Calculated properties

Q: What does vdW-DF3-opt2 give for Ir<sub>5</sub>Pt<sub>3</sub> (space group P4/mmm)?
A: The density of electronic states g(E) within roughly 0.2 eV on either side of the Fermi level is 1.308 states/eV per atom.

Q: What does HSE06 give for In<sub>2</sub>Al<sub>4</sub>P<sub>3</sub>As<sub>3</sub> (space group P3m1) (+2% biaxial strain parallel to (0001), zero out-of-plane strain) (remark: without LO-TO splitting)?
A: The highest phonon wavenumber at q = 0 (without LO–TO splitting) is 450 cm-1.

Task: estimate the r2SCAN+rVV10 result for Ca<sub>2</sub>Ni<sub>3</sub>As (space group R-3m).
Answer: theoretical bandgap 0.0 eV

Q: What does HISS give for SrIn2SnO6 (space group R3)?
A: The theoretical min. direct gap is 4.050 eV.

Q: What does PBEsol give for Ag4CuSi (space group P4/mmm)?
A: The basal-plane resistivity scaling figure of merit (ρ<sub>0λ</sub>) is 10.16 10⁻¹⁶ Ω m², the bulk resistivity × MFP, c direction is 11.50 10⁻¹⁶ Ω m², the Voigt-Reuss-Hill Poisson ratio ν<sub>VRH</sub> is 0.436, the v<sub>L</sub> (polycrystal) is 3.764 km/s, the transverse acoustic velocity v<sub>T</sub> in polycrystalline form is 1.266 km/s and the Debye temperature (elastic) is 165.3 K.

Task: estimate the PBEsol result for NaAgHgGeSSe<sub>3</sub> (space group P1).
Answer: effective mass of electrons 0.10 mₑ

Task: estimate the HISS+SOC result for ordered W<sub>0.5</sub>Mo<sub>0.5</sub>Si<sub>0.5</sub>Ge<sub>1.5</sub> (space group Cm).
Answer: theoretical bandgap 0.0 eV

Task: estimate the PBEsol result for Rh<sub>2</sub>PdAl<sub>3</sub> (space group P4/mmm) (remark: without LO-TO splitting).
Answer: highest phonon wavenumber at q = 0 (without LO–TO splitting) 376 cm-1